First-principles data

compound & system & theory & remark & result \\
\hline
O vacancy with 2 N in place of 2 O beside it near the interface of amorphous Al2O3 on β-Ga2O3(-201) & at a depth of 1.1 Å in amorphous Al$_{2}$O$_{3}$ from interface 1 & HSE06 & one site in one model; one charge is only metastable; this method missed its lab check & ε(-1/-2) above the β-Ga$_{2}$O$_{3}$ valence band maximum 4.65 eV \\
V_O + 2H defect close to the β-Ga$_{2}$O$_{3}$(-201)/amorphous SiO$_{2}$ interface & distance into β-Ga$_{2}$O$_{3}$ from interface 1: 1.0 Å & TASK & one site in one model; a metastable level in HSE06; includes a wider rearrangement of the stack; its depth differs with its charge; the same calculation in HSE06 missed its lab check & ε(+2/+1) above the β-Ga$_{2}$O$_{3}$ valence band maximum 3.47 eV; ε(+1/0) above the β-Ga$_{2}$O$_{3}$ valence band maximum 1.64 eV \\